Simulation summary

monteponite (CdO) by PBEsol+U => computed electronic band gap 0.00 eV; vs experiment: optical gap = 2.3 eV (undoped)
RuAgO4 (#15), point defect V(Ru)^{×}, 24 atoms per supercell, pure elements as reference by GGA-PBEsol => formation energy 8.66 eV
Ca2Ag7Al3 (P2/m), neutral Ca-on-Ag antisite (site 2 of 5), 24-atom cell by MS-B86bl => N(E) within ~0.4 eV of E_F 0.385 states/eV per atom
Hf8Ni4As3P (Cm) by MACE-MPA-0 (machine-learned potential) => VRH shear modulus G 69.36 GPa, polycrystalline Young's modulus (Hill) 179.7 GPa, highest phonon frequency at q = 0 for the cell used in the calculation 297.3 cm⁻¹, excess enthalpy over a mechanical mixture of P21/m Hf2NiP and P21/m Hf2NiAs 1.793 meV/atom, Poisson's ratio (Hill) 0.295, polycrystalline longitudinal elastic wave velocity v_l 4.500 km/s